{"formula": "Rb₂PdF₃Cl", "sg": "#38", "xc": "GGA-PBEsol", "remark": "doubtful", "directional harmonic mean hole mass ⟨1/m_h*⟩⁻¹ [m0]": 1.979}
{"formula": "AmCl₃", "sg": "#176", "case": "(0001) surface, thickness t = 8.2 Å", "xc": "PBEsol+SOC", "maximum site-projected spin moment [μB]": 5.790, "largest orbital moment magnitude on any atom [μB]": 1.908}
{"formula": "TiWNiCu", "sg": "#99", "xc": "GGA-PBEsol", "remark": "doubtful: the average over energy may be far from the value at the Fermi level itself, and can even change the other way", "average DOS within approximately ±0.4 eV of the Fermi level [states/eV per atom]": 0.928}
{"formula": "KRbAg₂O₄", "sg": "#38", "xc": "SCAN", "electron effective mass [m0]": 1.26}
{"formula": "Mo₃Ga₂B₂", "sg": "#71", "xc": "LAK", "remark": "doubtful: it includes the strain energy of another functional's geometry", "enthalpy of formation [eV atom⁻¹]": 0.13}
{"formula": "Ca3N2", "sg": "C2/m", "case": "C substituting for N (site 2 of 3), 1 in 12", "xc": "HSE", "unit-cell parameter a [Å]": 14.88, "length of lattice vector b [Å]": 3.810, "lattice parameter c [Å]": 9.354, "mean dopant-site bond length (CN = 7) [Å]": 2.616, "change in average atomic volume [%]": 1.397}
{"formula": "Y6Cu2ZnAg3", "sg": "I4mm", "xc": "GGA-PBEsol", "isotropic aggregate V_S [km/s]": 2.235, "elastic Debye temperature θ_D [K]": 266.2}
{"formula": "Pd₅Ag₂Bi", "sg": "#12", "case": "neutral Bi-on-Ag antisite defect, 32-atom supercell, referenced to the pure elements", "xc": "HSE", "remark": "doubtful: it includes the strain energy of another functional's geometry", "formation enthalpy [eV]": -0.67}